Relaxed structures from a DFT study of Sn on In's site at the P core of the 30° Shockley partial in InP (F-43m)

They can include metastable forms and reference structures, such as a clean host or a free molecule. Learned potentials proposed many of the starting structures, and made any amorphous part.

The defect in the dipole's cell (In287P288Sn, net moment 1 μB), relaxed in r2SCAN:
576
Lattice="22.3452 -20.4671 0.9988 21.172 20.4671 -0.9253 0 0 16.707" pbc="T T T"
P 13.01 9.782 -0.4
In 27.551 7.238 -0.253
P 27.523 9.791 -0.253
In 15.437 10.626 -0.272
In 29.916 10.676 -0.343
P 17.897 6.386 -0.225
P 25.149 6.38 -0.19
In 20.315 7.229 -0.188
P 20.291 9.785 -0.204
In 22.705 10.637 -0.199
P 15.468 13.189 -0.248
P 22.713 13.193 -0.16
In 17.894 14.038 -0.169
In 25.123 14.053 -0.198
In 25.217 3.827 -0.131
P 17.964 16.597 -0.076
P 25.161 16.606 -0.111
In 15.739 0.44 0.015
In 22.944 0.417 0.028
In 20.392 17.465 -0.048
P 13.336 -0.431 0.081
In 27.999 -2.989 0.24
In 13.462 -3.007 0.262
P 30.529 -7.24 0.397
In 11.141 -6.409 0.438
P 11.093 -3.874 0.414
P 32.969 -3.75 0.377
In 32.947 -6.339 0.489
P 8.739 -7.253 0.619
In 6.392 -2.978 0.743
In 35.412 -2.966 0.842
P 6.556 -0.427 0.937
In 4.184 0.435 0.98
P 42.94 -0.444 1.125
In 40.559 0.429 1.176
P 35.651 -0.419 1.267
P 4.426 2.989 1.256
In 6.881 3.802 1.334
P 6.929 6.37 1.439
In 35.962 3.914 1.51
P 35.978 6.454 1.553
In 9.363 7.189 1.622
P 33.546 3.156 1.719
In 31.145 7.309 1.702
P 31.131 9.851 1.729
In 11.796 10.659 1.669
P 9.816 -0.552 1.798
P 11.893 2.896 1.758
P 14.24 6.367 1.771
P 28.764 6.401 1.832
P 16.655 9.78 1.827
In 26.316 10.64 1.842
In 14.318 3.807 1.861
In 28.812 3.846 1.889
P 21.527 6.378 1.907
In 16.666 7.219 1.854
In 23.937 7.23 1.897
P 23.909 9.784 1.887
In 19.076 10.631 1.883
P 19.098 13.19 1.921
P 26.312 13.192 1.881
In 21.517 14.048 1.937
P 19.184 2.976 1.955
P 26.425 2.972 1.963
In 21.596 3.823 1.971
P 21.579 16.606 2.032
In 23.998 17.477 2.001
P 31.305 -0.453 2.053
P 16.91 -0.426 2.135
P 24.18 -0.444 2.112
Sn 12.072 0.364 2.147
In 19.32 0.425 2.111
In 26.574 0.419 2.08
In 33.542 0.678 2.155
P 19.532 -17.48 2.297
In 21.946 -16.618 2.258
P 22.01 -14.06 2.34
P 19.587 -7.234 2.348
In 21.999 -6.393 2.338
P 21.932 -3.838 2.258
In 17.076 -2.98 2.274
In 24.344 -2.996 2.272
In 17.213 -13.179 2.393
In 24.429 -13.211 2.353
P 24.449 -10.651 2.377
P 17.206 -10.628 2.417
In 19.616 -9.789 2.373
In 26.873 -9.816 2.426
P 26.862 -7.252 2.389
In 14.735 -6.383 2.423
P 14.674 -3.825 2.36
P 29.239 -3.841 2.363
In 31.663 -2.983 2.417
In 12.362 -9.763 2.539
In 29.283 -6.406 2.465
In 9.928 -2.973 2.531
P 31.731 -10.698 2.569
P 12.326 -7.208 2.552
P 34.164 -7.229 2.605
In 7.54 -6.413 2.724
In 36.6 -6.414 2.829
P 7.556 -3.872 2.806
P 36.659 -3.849 2.915
In 39.11 -3.018 3.018
P 3.015 -0.43 3.089
In 7.863 0.429 3.058
P 39.36 -0.464 3.245
In 0.619 0.431 3.157
In 36.996 0.407 3.328
P 8.106 2.962 3.456
P 37.114 2.975 3.564
In 34.774 7.296 3.65
P 10.59 6.301 3.736
In 10.561 3.716 3.788
In 32.345 4.011 3.809
P 32.346 6.53 3.795
In 13.003 7.206 3.843
P 13.009 9.781 3.778
In 29.925 10.671 3.835
In 27.552 7.248 3.923
P 27.525 9.8 3.923
In 15.434 10.631 3.905
P 15.46 13.198 3.93
P 15.54 2.975 3.985
P 30.017 2.987 3.974
In 17.964 3.823 4.033
In 25.213 3.828 4.043
P 17.892 6.378 3.956
P 25.152 6.382 3.984
In 20.311 7.225 3.991
P 20.289 9.782 3.973
In 22.704 10.636 3.979
P 22.716 13.193 4.019
In 17.888 14.039 4.011
In 25.128 14.054 3.985
In 30.096 0.423 4.136
P 22.815 2.969 4.067
P 17.951 16.599 4.112
P 25.179 16.612 4.076
In 20.378 17.466 4.128
P 27.733 -0.458 4.204
P 20.569 -0.437 4.186
In 15.685 0.432 4.21
In 22.965 0.417 4.183
P 23.14 -17.476 4.342
In 25.568 -16.623 4.348
In 20.712 -2.989 4.333
P 13.238 -0.411 4.33
In 18.343 -16.617 4.396
P 25.634 -14.062 4.443
In 20.808 -13.206 4.433
P 23.213 -7.245 4.433
In 18.373 -6.39 4.433
P 25.57 -3.851 4.379
P 18.309 -3.836 4.352
In 13.455 -2.993 4.444
In 27.986 -3.004 4.427
P 18.396 -14.058 4.469
In 28.062 -13.224 4.516
P 28.092 -10.657 4.528
P 20.819 -10.647 4.459
In 15.999 -9.786 4.511
In 23.234 -9.803 4.461
P 15.968 -7.236 4.49
In 25.632 -6.41 4.467
P 13.593 -10.629 4.592
In 30.52 -9.814 4.637
P 30.53 -7.236 4.575
P 32.982 -3.756 4.56
In 11.115 -6.352 4.656
In 32.95 -6.346 4.669
P 11.051 -3.775 4.687
P 8.734 -7.25 4.803
In 6.423 -3.002 4.934
In 35.441 -3.001 5.006
P 6.66 -0.444 5.139
In 4.248 0.429 5.183
P 42.897 -0.44 5.291
In 33.542 0.672 5.312
P 35.778 -0.466 5.414
In 40.509 0.431 5.367
P 4.433 2.987 5.44
In 6.87 3.83 5.531
P 6.928 6.39 5.618
In 35.968 3.912 5.662
P 35.977 6.452 5.722
In 9.366 7.192 5.8
In 11.796 10.661 5.847
P 11.837 2.89 5.943
P 33.56 3.134 5.854
In 31.137 7.309 5.906
P 31.13 9.846 5.914
In 14.272 3.79 6.046
In 28.798 3.848 6.048
P 14.232 6.356 5.953
P 28.756 6.4 6.007
In 16.659 7.214 6.032
P 16.651 9.776 6.001
In 26.313 10.629 6.022
P 19.198 2.976 6.131
P 26.414 2.969 6.137
In 21.607 3.824 6.15
P 21.531 6.377 6.083
In 23.94 7.226 6.073
P 23.906 9.779 6.064
In 19.074 10.626 6.06
P 19.096 13.185 6.095
P 26.301 13.179 6.066
In 21.513 14.045 6.113
P 31.425 -0.409 6.201
P 21.571 16.603 6.203
In 23.986 17.477 6.178
P 16.976 -0.438 6.259
P 24.151 -0.45 6.293
In 19.368 0.425 6.258
In 26.534 0.417 6.278
In 21.937 -16.618 6.436
P 21.926 -3.841 6.434
In 17.103 -2.991 6.435
In 24.337 -3 6.45
P 19.52 -17.478 6.478
P 22.005 -14.058 6.518
In 24.425 -13.208 6.531
In 19.614 -9.791 6.549
P 19.584 -7.236 6.524
In 21.995 -6.396 6.514
P 14.712 -3.851 6.5
P 29.253 -3.826 6.541
In 12.063 0.399 6.55
In 17.212 -13.182 6.567
P 17.204 -10.631 6.593
P 24.448 -10.648 6.555
In 26.873 -9.811 6.61
P 26.865 -7.246 6.569
In 14.757 -6.407 6.582
In 29.288 -6.394 6.645
In 31.678 -2.948 6.59
P 31.731 -10.696 6.744
In 12.379 -9.823 6.69
P 12.365 -7.281 6.676
P 34.162 -7.228 6.786
In 7.531 -6.443 6.917
In 9.925 -3.104 6.915
In 36.594 -6.405 7.014
P 7.524 -3.902 7.023
P 36.639 -3.839 7.117
In 39.084 -2.997 7.199
P 2.987 -0.429 7.239
In 0.6 0.434 7.302
In 7.652 0.433 7.349
P 39.267 -0.437 7.43
In 36.883 0.47 7.574
P 8.086 2.958 7.631
P 9.924 -0.639 7.769
P 37.089 3.018 7.752
In 34.768 7.271 7.832
P 10.577 6.313 7.92
In 10.558 3.73 7.975
In 32.346 3.909 7.974
P 32.355 6.455 7.96
In 12.995 7.208 8.021
P 13.007 9.783 7.955
In 29.913 10.65 8.019
P 15.562 2.974 8.147
P 29.989 2.999 8.138
P 17.9 6.388 8.13
In 27.549 7.228 8.108
P 27.518 9.779 8.103
In 15.433 10.629 8.081
P 15.462 13.193 8.103
P 22.82 2.967 8.248
In 17.974 3.836 8.202
In 25.22 3.823 8.228
P 25.147 6.376 8.163
In 20.318 7.229 8.167
P 20.288 9.784 8.151
In 22.703 10.633 8.157
P 22.704 13.188 8.198
In 17.887 14.04 8.182
In 25.113 14.043 8.167
In 30.154 0.457 8.253
P 17.95 16.599 8.273
P 25.137 16.595 8.257
In 20.374 17.468 8.3
P 13.526 -0.491 8.439
P 20.56 -0.435 8.373
P 27.771 -0.444 8.354
In 15.86 0.438 8.363
In 22.956 0.414 8.373
P 23.134 -17.475 8.517
In 25.562 -16.62 8.53
P 18.31 -3.837 8.533
In 20.711 -2.987 8.512
In 18.33 -16.61 8.577
P 18.39 -14.052 8.649
P 25.632 -14.06 8.618
In 20.802 -13.202 8.611
P 20.816 -10.644 8.637
In 23.232 -9.8 8.64
P 23.212 -7.242 8.611
In 18.37 -6.392 8.612
In 25.632 -6.405 8.644
P 25.571 -3.845 8.555
In 13.545 -3.047 8.618
In 27.988 -2.991 8.6
In 28.064 -13.232 8.708
P 28.092 -10.664 8.71
In 15.991 -9.796 8.69
P 15.966 -7.244 8.67
P 32.974 -3.752 8.737
P 13.587 -10.65 8.774
In 30.518 -9.815 8.815
P 30.528 -7.238 8.753
In 11.181 -6.571 8.816
In 32.947 -6.337 8.846
P 11.228 -4.061 8.832
P 8.741 -7.281 8.984
In 6.36 -2.993 9.132
In 35.415 -2.932 9.2
P 6.428 -0.445 9.374
P 42.901 -0.439 9.447
In 4.086 0.45 9.393
In 40.518 0.431 9.506
P 35.607 -0.394 9.614
P 4.41 2.994 9.626
In 6.874 3.791 9.731
P 6.927 6.361 9.808
In 35.925 3.898 9.872
P 35.97 6.444 9.912
P 9.994 -0.658 10.02
P 33.522 3.126 10.049
In 9.359 7.194 9.986
In 11.793 10.663 10.025
P 11.901 2.905 10.087
P 14.249 6.378 10.123
In 31.145 7.286 10.062
P 31.136 9.825 10.085
In 14.305 3.818 10.206
P 28.763 6.384 10.188
In 16.67 7.228 10.208
P 16.655 9.787 10.178
P 23.911 9.783 10.242
In 19.075 10.633 10.237
In 26.319 10.636 10.199
P 26.316 13.187 10.237
P 19.201 2.98 10.307
P 26.427 2.966 10.32
In 21.608 3.827 10.326
In 28.82 3.829 10.258
P 21.534 6.381 10.261
In 23.944 7.229 10.253
P 19.088 13.191 10.273
In 21.504 14.045 10.293
P 31.263 -0.46 10.354
In 26.569 0.413 10.441
P 21.548 16.601 10.384
In 23.96 17.471 10.362
P 17.005 -0.432 10.483
P 24.172 -0.445 10.472
In 12.271 0.381 10.475
In 19.387 0.43 10.466
P 19.515 -17.479 10.649
In 21.928 -16.616 10.611
P 21.926 -3.836 10.615
In 17.12 -2.986 10.625
In 24.338 -2.997 10.628
P 22.001 -14.057 10.693
In 24.421 -13.211 10.708
P 24.443 -10.651 10.732
In 19.61 -9.789 10.728
P 26.855 -7.256 10.747
P 19.581 -7.234 10.706
In 21.993 -6.392 10.693
P 14.74 -3.865 10.713
P 29.229 -3.849 10.718
In 33.506 0.66 10.683
In 17.202 -13.183 10.75
P 17.199 -10.63 10.776
In 26.868 -9.818 10.789
In 14.766 -6.416 10.772
In 29.276 -6.41 10.822
In 9.993 -3.12 10.85
In 31.646 -2.964 10.759
P 31.727 -10.694 10.924
In 12.39 -9.855 10.894
P 12.389 -7.324 10.906
P 34.162 -7.225 10.961
In 7.547 -6.417 11.088
In 36.595 -6.404 11.181
P 7.571 -3.874 11.169
P 36.653 -3.842 11.27
In 39.101 -3.01 11.371
P 2.893 -0.438 11.448
In 7.885 0.331 11.402
In 0.528 0.44 11.503
P 39.355 -0.459 11.592
In 36.973 0.38 11.69
P 8.158 2.887 11.793
P 37.094 2.961 11.921
In 34.777 7.282 12.02
In 10.605 3.711 12.125
P 10.591 6.302 12.087
P 13.008 9.786 12.13
In 32.378 3.992 12.168
P 32.349 6.516 12.154
In 13.001 7.211 12.191
In 29.926 10.657 12.188
P 15.556 2.978 12.32
P 30.039 2.967 12.329
P 17.901 6.386 12.306
P 25.155 6.378 12.34
In 20.317 7.229 12.343
In 27.558 7.239 12.28
P 20.291 9.785 12.326
P 27.527 9.789 12.278
In 15.433 10.635 12.257
In 22.705 10.636 12.332
P 15.456 13.2 12.281
In 25.122 14.052 12.336
P 22.82 2.97 12.425
In 17.969 3.83 12.377
In 25.22 3.823 12.403
P 22.712 13.191 12.369
In 17.883 14.042 12.366
P 25.165 16.603 12.416
In 15.759 0.43 12.534
In 30.12 0.39 12.483
P 17.94 16.6 12.466
In 20.365 17.467 12.487
P 13.389 -0.451 12.616
P 27.736 -0.457 12.564
P 20.578 -0.431 12.571
In 22.975 0.418 12.556
P 23.118 -17.472 12.695
In 18.315 -16.621 12.75
In 25.549 -16.614 12.714
P 25.563 -3.851 12.736
P 18.315 -3.832 12.727
In 20.716 -2.984 12.698
P 18.388 -14.059 12.826
P 25.628 -14.056 12.798
In 20.799 -13.205 12.788
P 20.812 -10.646 12.815
In 23.228 -9.802 12.817
P 23.207 -7.243 12.79
In 18.375 -6.386 12.797
In 25.627 -6.408 12.822
In 13.498 -3.006 12.772
In 27.98 -3.002 12.78
In 28.065 -13.239 12.888
P 28.094 -10.668 12.887
In 15.999 -9.785 12.877
P 15.971 -7.234 12.867
P 30.532 -7.237 12.929
P 32.985 -3.739 12.905
P 13.6 -10.647 12.979
In 30.52 -9.815 12.995
In 11.16 -6.447 12.971
In 32.949 -6.327 13.02
P 11.141 -3.914 12.961
P 8.749 -7.268 13.153
In 6.395 -2.965 13.283
In 35.452 -2.979 13.37
P 6.527 -0.423 13.455
In 4.163 0.43 13.504
In 33.588 0.654 13.497
P 42.872 -0.44 13.663
In 40.489 0.429 13.726
P 35.831 -0.474 13.824
P 4.427 2.982 13.785
In 6.902 3.747 13.876
In 35.955 3.907 14.024
P 6.938 6.331 13.97
P 35.981 6.45 14.093
P 9.784 -0.586 14.172
P 33.57 3.103 14.224
In 9.366 7.175 14.153
In 11.793 10.659 14.2
P 11.895 2.912 14.269
P 14.249 6.377 14.297
In 31.144 7.305 14.262
P 31.134 9.844 14.272
In 14.295 3.815 14.377
In 28.818 3.837 14.395
P 21.532 6.379 14.437
P 28.764 6.393 14.364
In 16.67 7.227 14.38
In 23.942 7.229 14.426
P 16.657 9.787 14.352
P 23.91 9.783 14.417
In 19.078 10.632 14.412
In 26.317 10.638 14.373
P 19.098 13.189 14.447
P 26.314 13.188 14.41
P 19.194 2.979 14.483
P 26.427 2.969 14.497
In 21.603 3.825 14.503
In 21.515 14.047 14.465
In 23.988 17.476 14.522
P 31.475 -0.386 14.561
In 12.033 0.362 14.648
In 19.348 0.428 14.637
In 26.556 0.416 14.644
P 21.572 16.603 14.553
P 16.949 -0.426 14.651
P 24.165 -0.445 14.667
P 19.508 -17.479 14.827
In 21.923 -16.615 14.791
P 21.927 -3.837 14.8
In 17.091 -2.979 14.802
In 24.338 -2.997 14.81
P 22.001 -14.057 14.871
In 17.212 -13.178 14.927
In 24.42 -13.206 14.886
P 24.447 -10.645 14.907
In 19.614 -9.787 14.909
P 19.582 -7.232 14.889
P 26.867 -7.245 14.92
In 21.994 -6.392 14.874
P 14.695 -3.825 14.883
P 29.258 -3.825 14.889
In 31.676 -2.917 14.928
P 17.204 -10.627 14.96
In 26.872 -9.81 14.961
In 14.748 -6.383 14.95
In 29.29 -6.392 14.995
In 9.927 -2.949 15.034
P 31.73 -10.708 15.1
In 12.377 -9.804 15.066
P 12.359 -7.262 15.062
P 34.16 -7.228 15.136
In 7.542 -6.409 15.252
P 7.556 -3.874 15.339
In 36.595 -6.413 15.37
P 36.647 -3.851 15.474
In 39.088 -2.999 15.561
P 2.971 -0.432 15.595
In 7.926 0.33 15.607
In 0.593 0.435 15.667
P 39.307 -0.444 15.819
In 36.93 0.464 15.926
P 8.126 2.899 15.992
P 37.103 3.013 16.107
In 34.767 7.296 16.19
In 10.565 3.709 16.274
In 32.367 3.91 16.308
P 10.592 6.298 16.276
P 32.362 6.459 16.326
In 13.003 7.206 16.365
P 15.55 2.982 16.496
P 30.008 3.004 16.501
In 30.201 0.462 16.597
P 22.816 2.969 16.602
In 17.967 3.832 16.554
P 20.543 -0.432 16.745
P 27.812 -0.438 16.723
P 23.135 -17.473 16.864
In 18.339 -16.611 16.933
In 25.567 -16.62 16.872
P 18.294 -3.828 16.901
P 25.581 -3.841 16.909
In 20.701 -2.985 16.874
P 18.397 -14.053 17.004
P 25.634 -14.06 16.969
In 20.808 -13.202 16.967
In 28.07 -13.241 17.04
P 20.822 -10.644 16.991
In 23.237 -9.799 16.993
P 15.954 -7.224 17.039
P 23.219 -7.24 16.965
In 18.362 -6.384 16.974
In 25.637 -6.401 16.995
P 28.095 -10.67 17.055
In 15.988 -9.779 17.05
P 13.58 -10.62 17.153
In 30.52 -9.819 17.165
